DFT results

With rVV10, we obtain for CaS2C2O6F6 (R-3, rhombohedral) (remark: doubtful) a hole mass (harmonic mean over directions) of 5.271 m_e.